Calculations on NiPt$_{2}$ (Pnma) with r2SCAN + SOC yield a Ni orbital moment for magnetization along the b axis of 0.016 μ_B and a Ni orbital moment for magnetization along the c axis of 0.024 μ_B. With r2SCAN + SOC, we obtain for CrMn$_{5}$ (Cmmm) a Cr orbital moment for magnetization along the c axis of -0.016 μ_B and a chromium orbital moment m$_{orb}$ for S ∥ a of -0.017 μ_B. Calculations on Ba$_{3}$Fe$_{2}$HfO$_{8}$ (P$\bar{3}$m1) with r2SCAN + SOC yield a Fe orbital moment for magnetization along the c axis of 0.012 μ_B and an iron orbital moment m$_{orb}$ for S ∥ a of 0.014 μ_B. With r2SCAN + SOC, we obtain for CsGdS$_{4}$ (P4/nbm) a Gd orbital moment for magnetization along the c axis of 0.015 μ_B and a gadolinium orbital moment m$_{orb}$ for S ∥ a of 0.018 μ_B. Calculations on Ti$_{5}$MnFe$_{4}$ (P4/mmm) with r2SCAN + SOC yield a Mn orbital moment for magnetization along the c axis of 0.013 μ_B and a manganese orbital moment m$_{orb}$ for S ∥ a of 0.013 μ_B. With r2SCAN + SOC, we obtain for Mg2CrF6 (P42/mnm) a chromium orbital moment m$_{orb}$ for S ∥ a of -0.016 μ_B. With r2SCAN + SOC, we obtain for CoRh2InB (P4/mmm) a Co orbital moment for magnetization along the c axis of 0.090 μ_B, a Rh orbital moment for magnetization along the c axis of 0.002 μ_B and a cobalt orbital moment m$_{orb}$ for S ∥ a of 0.036 μ_B. With r2SCAN + SOC, we obtain for MnPd$_{9}$Ag$_{2}$ (P4/mmm) a Mn orbital moment for magnetization along the c axis of 0.014 μ_B and a manganese orbital moment m$_{orb}$ for S ∥ a of 0.015 μ_B. With r2SCAN + SOC, we obtain for Na$_{2}$GdYO$_{4}$ (I$\bar{4}$m2) an orbital moment μ$_{L}$ of Gd with magnetisation parallel to [110] of 0.017 μ_B and an orbital moment μ$_{L}$ of Gd with magnetisation parallel to [1 $\bar{1}$ 0] of 0.017 μ_B. Calculations on MnRhGa (P6$_{3}$/mmc) with r2SCAN + SOC yield a Mn orbital moment for magnetization along the c axis of 0.012 μ_B, a Ga orbital moment for magnetization along the c axis of 0.001 μ_B, a manganese orbital moment m$_{orb}$ for S ∥ a of 0.014 μ_B and a gallium orbital moment m$_{orb}$ for S ∥ a of 0.003 μ_B. Calculations on BaFeIrAs2 (I-4m2) with r2SCAN + SOC yield a Fe orbital moment for magnetization along the c axis of -0.008 μ_B and an orbital moment μ$_{L}$ of Fe with magnetisation parallel to [110] of 0.096 μ_B. Calculations on Fe$_{5}$NiRh$_{2}$ (I4/mmm) with r2SCAN + SOC yield a Rh orbital moment for magnetization along the c axis of 0.062 μ_B and a rhodium orbital moment m$_{orb}$ for S ∥ a of 0.063 μ_B. Calculations on FrTlMnCl$_{4}$ (P2$_{1}$/m) with r2SCAN + SOC yield a Mn orbital magnetic moment (spin quantization axis along [1 0 0.38]) of 0.005 μ_B and a Mn orbital moment for magnetization along the b axis of 0.005 μ_B. Calculations on TiFeRhPt (I$\bar{4}$m2) with r2SCAN + SOC yield a Fe orbital moment for magnetization along the c axis of 0.060 μ_B, a Rh orbital moment for magnetization along the c axis of 0.013 μ_B, a titanium orbital moment m$_{orb}$ for S ∥ a of -0.014 μ_B and an iron orbital moment m$_{orb}$ for S ∥ a of 0.057 μ_B. With r2SCAN + SOC, we obtain for MnIrGe (P$\bar{6}$2m) a Mn orbital moment for magnetization along the c axis of 0.039 μ_B, an Ir orbital moment for magnetization along the c axis of 0.029 μ_B, a manganese orbital moment m$_{orb}$ for S ∥ a of 0.045 μ_B and an iridium orbital moment m$_{orb}$ for S ∥ a of 0.020 μ_B. Calculations on Cr$_{2}$NiB$_{2}$ (P4/mbm) with r2SCAN + SOC yield a Cr orbital moment for magnetization along the c axis of -0.008 μ_B and a chromium orbital moment m$_{orb}$ for S ∥ a of -0.009 μ_B. With r2SCAN + SOC, we obtain for Y3CrAl3Si2 (P-62m) an Y orbital moment for magnetization along the c axis of -0.002 μ_B, a Cr orbital moment for magnetization along the c axis of -0.014 μ_B, an Y orbital moment for magnetization along the b axis of -0.003 μ_B and a Cr orbital moment for magnetization along the b axis of -0.009 μ_B. With r2SCAN + SOC, we obtain for FeZrSbO$_{6}$ (P312) a Fe orbital moment for magnetization along the c axis of 0.015 μ_B and an orbital moment μ$_{L}$ of Fe with magnetisation parallel to [1 $\bar{1}$ 0] of 0.015 μ_B. With r2SCAN + SOC, we obtain for FeNiGaAl (F-43m) a Fe orbital moment for magnetization along the c axis of 0.034 μ_B and an iron orbital moment m$_{orb}$ for S ∥ a of 0.037 μ_B. Calculations on NbFe$_{6}$P$_{4}$ (P$\bar{6}$m2) with r2SCAN + SOC yield an orbital moment μ$_{L}$ of Nb with magnetisation parallel to [243] of 0.003 μ_B. Calculations on ThCrB4 (Pbam) with r2SCAN + SOC yield a Th orbital moment for magnetization along the b axis of -0.004 μ_B and a thorium orbital moment m$_{orb}$ for S ∥ a of -0.004 μ_B. Calculations on HfMnGe (I4/mmm) with r2SCAN + SOC yield a Mn orbital moment for magnetization along the c axis of -0.005 μ_B. With r2SCAN + SOC, we obtain for Mn2Ga2Si (P-3m1) a Mn orbital moment for magnetization along the c axis of 0.026 μ_B, a Ga orbital moment for magnetization along the c axis of -0.001 μ_B, a Si orbital moment for magnetization along the c axis of -0.003 μ_B, a manganese orbital moment m$_{orb}$ for S ∥ a of 0.018 μ_B, a gallium orbital moment m$_{orb}$ for S ∥ a of -0.003 μ_B and a silicon orbital moment m$_{orb}$ for S ∥ a of 0.000 μ_B. With r2SCAN + SOC, we obtain for Cs2LaGdO4 (P-3m1) a gadolinium orbital moment m$_{orb}$ for S ∥ a of 0.016 μ_B and a Gd orbital magnetic moment (spin quantization axis along [−0.09 −0.18 1]) of 0.019 μ_B. Calculations on Cd$_{6}$FeO$_{8}$ (I4/mmm) with r2SCAN + SOC yield a Fe orbital moment for magnetization along the c axis of 0.001 μ_B and an iron orbital moment m$_{orb}$ for S ∥ a of 0.018 μ_B. Calculations on Y2MnIr3 (R-3m) with r2SCAN + SOC yield an Y orbital moment for magnetization along the c axis of -0.014 μ_B, a Mn orbital moment for magnetization along the c axis of 0.020 μ_B, an Ir orbital moment for magnetization along the c axis of -0.023 μ_B, an yttrium orbital moment m$_{orb}$ for S ∥ a of 0.003 μ_B and an iridium orbital moment m$_{orb}$ for S ∥ a of -0.018 μ_B. With r2SCAN + SOC, we obtain for CaLa$_{2}$Ni$_{6}$Pt$_{3}$ (R$\bar{3}$m) a Ca orbital moment for magnetization along the c axis of -0.002 μ_B, a La orbital moment for magnetization along the c axis of -0.006 μ_B, a calcium orbital moment m$_{orb}$ for S ∥ a of 0.000 μ_B, a lanthanum orbital moment m$_{orb}$ for S ∥ a of -0.008 μ_B and a nickel orbital moment m$_{orb}$ for S ∥ a of 0.014 μ_B. With r2SCAN + SOC, we obtain for YTa$_{2}$Co$_{9}$ (R$\bar{3}$m) an Y orbital moment for magnetization along the c axis of -0.033 μ_B and an yttrium orbital moment m$_{orb}$ for S ∥ a of -0.022 μ_B. Calculations on Rb$_{2}$MnO$_{3}$ (Cmcm) with r2SCAN + SOC yield a Mn orbital moment for magnetization along the b axis of -0.014 μ_B. Calculations on FeRu$_{3}$Si$_{2}$ (P4/mmm) with r2SCAN + SOC yield a Fe orbital moment for magnetization along the c axis of 0.057 μ_B and an iron orbital moment m$_{orb}$ for S ∥ a of 0.056 μ_B. With r2SCAN + SOC, we obtain for Ba$_{3}$MgRu$_{2}$O$_{9}$ (P$\bar{3}$m1) a Ru orbital moment for magnetization along the c axis of -0.015 μ_B and a ruthenium orbital moment m$_{orb}$ for S ∥ a of -0.013 μ_B. With r2SCAN + SOC, we obtain for FeVO4·H2O (P-1) a Fe orbital magnetic moment (spin quantization axis along [−0.15 1 −0.58]) of 0.014 μ_B and a Fe orbital magnetic moment (spin quantization axis along [1 0.40 0.10]) of 0.013 μ_B.